rev-vdW-DF2 predicts that atomic N on the Ir(111) surface (1.7 N atoms/nm², most stable site) has a largest shift in a host atom's position of 0.10 angstrom and a host-lattice strain energy of 0.24 eV.
rev-vdW-DF2 predicts that the band of the symmetric C-H stretch of CH3 bonded to Si (2 modes per cell) at the reacting site after the step O-H* + SiMe3Cl → O-SiMe2Cl* + CH4 on SiO2(101) (α-cristobalite, 4.9 single silanols/nm²) (1.6 nm² supercell) (remark: the product may have lower forms) has a mean length of the bonds involved in the stretch of 1.103 angstrom.
HSE06 (relaxed in HSE06) predicts that substitutional F at the O site in a-InGaZnO with In:Ga:Zn = 5:1:3 (four-coordinate oxygen site, bonds of 2.07, 2.23 and 2.34 Å to In and 2.15 Å to Zn before the defect is introduced) (remark: a learned potential made the glass; not checked against measurements; one site in one model; may include the glass's own relaxation; includes a lasting rearrangement of the glass) has a trap depth E_c − E_t (−1/+1) of -1.00 eV.
r²SCAN ΔSCF on HSE06 geometries gives a Hf atom (bonded to 7 O at 2.03 to 2.39 Å; 5.1 Å into the amorphous Hf0.5Zr0.5O2 from the SiO2/Hf0.5Zr0.5O2 interface nearest the channel's lower face) in a stack of Hf0.5Zr0.5O2/SiO2 on Si(001) (remark: atoms' shifts narrowly missed their lab check; one small model of the interface; a final state kept from drawing electrons into an empty level; the frozen core made Hf's shifts 21% too large in test molecules) a Hf 4f binding energy shift relative to the average inside the amorphous Hf0.5Zr0.5O2 of 0.09 eV.
r2SCAN gives an O atom (bonded to 4 In at 2.09 to 2.36 Å) in amorphous 4:1:1 indium-gallium-zinc oxide (no defects, quench #3) (remark: such values missed their lab check; a learned potential made the glass) a ¹⁷O C_Q of 2.46 MHz and a η_Q of 0.83.
RPBE//rev-vdW-DF2 predicts that the reaction cyclo[C(CH(CH3)2)CHCHC(CH3)(O)CHCH]* → cyclo[C(C(CH3)2)CHCHC(CH3)(O)CHCH]* + H* on Ru(10-11) has a forward barrier E_a,fwd, referenced to the adsorbed reactant of 0.44 eV.
r²SCAN+rVV10 predicts that SiH4 on the GaN(10-10) surface, terminated by F on the outermost Ga and H on the outermost N, one per atom (molecular adsorption, coverage 1.01 nm⁻²) (remark: not checked against measurements) has an E_slab+ads − E_slab − E_ads,free of -0.32 eV.
HSE06 (partly with r²SCAN force constants) + T-matrix predicts that La on C's site in 3C-SiC (F-43m) (charge +3, La relaxed off the site) (remark: not checked against measurements; the defect's scattering is probably a little low; a weak resonance can come from the cell's size; from a small supercell, whose images affect the defect strongly) has a resonant frequency of phonon–defect scattering of 2.9 THz.
LDA on PBEsol geometries predicts that Mo5Si3 with an amorphous structure (rapidly cooled from the liquid state) (remark: a learned potential made the glass) has a density of states at the Fermi level of 0.65 states/(eV atom) and an energy above the I4/mcm crystal of 0.319 eV/atom.
LDA on r²SCAN geometries predicts that [100](011) slip in In (I4/mmm) (remark: not checked against measurements) has an unstable stacking energy, atoms relaxed only perpendicular to the fault plane of 77.4 mJ/m².
r²SCAN on r²SCAN+rVV10 geometries gives an F atom (bonded to 3 Mo of the surface) of the adsorbed product of the step WF5* → WF4* + F* (earlier: WF6 dissociates at its bond to F) on pristine molybdenum (110) substrate (coverage 0.89 × 10¹⁴ cm⁻²) (remark: the product may have lower forms) an initial-state Bader charge of F (no core hole) of -0.75 e, a F Bader charge (core-hole state, incl. hole charge) of -0.08 e and a ΔN_Bader of the adsorbate (core-hole state minus ground state, overestimates charge transfer) of 0.37.
HSE06 predicts that a Si dangling bond (backed by three Si) with added NH2 near the interface of HfO2 on Si(001) (top interface HfO2/Si(001), no. 1, 0.6 Å on the Si side) (remark: one site in one model; the passivant also bonds to other atoms) has a net spin polarization N↑ − N↓ in charge state 0 of 0.00 μ_B.
HSE06 ΔSCF on r²SCAN+rVV10 geometries predicts that a surface Si atom (bonded to 3 Si, and to C of the adsorbate; 0.3 Å below the adsorbate-free surface's top heavy atom) beside intact adsorbed RuCp2 on bare Si(100), with buckled dimers (p(2×2)) (coverage 0.85 per nm²) (remark: its lab check passed, but had no case like this; partly dissociated, with a bond stretched by over 18%) has a BE(Si 2p3/2) relative to E_vac of the surface prior to adsorption (single-line experimental calibration) of 104.12 eV and a ΔBE(Si 2p3/2) vs. the substrate peak of -0.17 eV.
HSE06 on r²SCAN geometries gives the 24 Zn atoms in amorphous InGaZnO4 with a low mass density of 5.53 g cm⁻³ (no defects, quench #5) (remark: such values missed their lab check; a learned potential made the glass) an all-site mean magnitude of C_Q (eQV_zz/h) for ⁶⁷Zn of 25.4 MHz, an average magnitude of C_Q(⁶⁷Zn) for the 16 Zn atoms bonded to 4 O of 24.0 MHz and an average magnitude of C_Q(⁶⁷Zn) for the 6 Zn atoms bonded to 5 O of 22.9 MHz.
ωB97M-V//ωB97X-D3(BJ) predicts that the gas-phase dissociative ionization e⁻ + GeMeI → GeMe + I⁺ + 2 e⁻ (remark: not checked against measurements) has a thermochemical onset at 0 K of 13.12 eV.
r2SCAN gives the intrinsic stacking fault on (111) in a random zinc-blende In0.75Ga0.25P alloy (without segregation) a normal expansion of the fault of 0.02 angstrom.
optB88-vdW//rev-vdW-DF2 predicts that SiF4/C49-TiSi2(021) (Si-terminated, a < c < b) (remark: the same calculation in rev-vdW-DF2 missed its lab check on binding energies) has a ΔG of adsorption at 200 °C and a pressure of 10 Pa, harmonic adsorbate model of 0.81 eV, a ΔG of adsorption at 300 °C and a pressure of 10 Pa, harmonic adsorbate model of 1.02 eV and a ΔG of adsorption at 400 °C and a pressure of 10 Pa, harmonic adsorbate model of 1.22 eV.
binary-encounter-Bethe (BEB) theory on Hartree-Fock orbitals with an ωB97M-V threshold predicts that gaseous MoCl3(NEtMe) (name: trichloro(ethylmethylamido)molybdenum) (remark: not checked against measurements; Hartree-Fock's electronic state may differ from DFT's) has a σ_max (total electron-impact ionization) of 22.7 Å² and an electron ionization (EI) cross-section peak energy of 76 eV.
r²SCAN+rVV10 + transition-state theory with a kT/h prefactor gives a •N≡Ga3 center near the Si3N4 interface with polar Al0.25Ga0.75N surfaces (0.9 Å into the Al0.25Ga0.75N from interface 2, the N face, (000-1), of Al0.25Ga0.75N against Si3N4, total charge 0, reaction: N• + H2 → N-H + H) (remark: one path at one site in one model; the released atom ends up bonded, not free; not checked against measurements) a log10 of the ZPE-corrected reverse rate constant in s⁻¹ at 125 °C of 1.3 and a log10 of the ZPE-corrected reverse rate constant in s⁻¹ at 400 °C of 6.3.
LDA predicts that ZrO2 in the polar orthorhombic Pca2_1 phase ((001) growth plane, -3% biaxial strain) (remark: not checked against measurements) has a cell length a of 5.057 angstrom, a lattice parameter b of 4.866 angstrom and a lattice constant c of 5.146 angstrom.
r2SCAN predicts that a Zn atom (neighbours O at 1.89, 1.91, 2.05 and 2.05 Å; nearest metal Ga at 2.80 Å; 3.63 Å from the defect) at an O vacancy (charge +2; the missing O was bonded to 2 Ga and 2 Zn; nearest metals Ga at 1.8 Å, Zn at 2.3 Å, Zn at 2.6 Å, Ga at 2.6 Å and Zn at 3.0 Å) in amorphous oxide of Ga and Zn in the atomic ratio 2:1 (remark: such values missed their lab check; a learned potential made the glass; includes a lasting rearrangement of the glass) has a C_Q (e²qQ/h) of ⁶⁷Zn of -25.8 MHz and a η_Q of 0.71.
ωB97M-V//r²SCAN+rVV10 gives the reaction Ni* + HCOOH(g) → Ni(HCOO)* + H* (on O) at a top Ni atom (originally bonded to 5 O) on bare NiO(100) (1.38 nm² cell) (remark: not checked against measurements) a ΔE of ligand uptake of -1.40 eV.
PBEsol gives zinc- and silicon-codoped wurtzite GaN, with 8.33% and 8.33% of cation sites occupied, respectively (zero stress, single Ga40Zn4Si4N48 SQS, lowest-energy unconstrained switching path found, 48 f.u. reversed) (remark: not checked against measurements) a ferroelectric switching barrier of 102.0 meV per formula unit.
r²SCAN-D4//ωB97X-D3(BJ) predicts that the process WFCl(g) + e⁻ → WF(g) + Cl⁺(g) + 2e⁻ (remark: not checked against measurements; includes a large, rough spin-orbit shift; a ground state's spin is unsure) has a thermochemical onset at 0 K of 17.51 eV.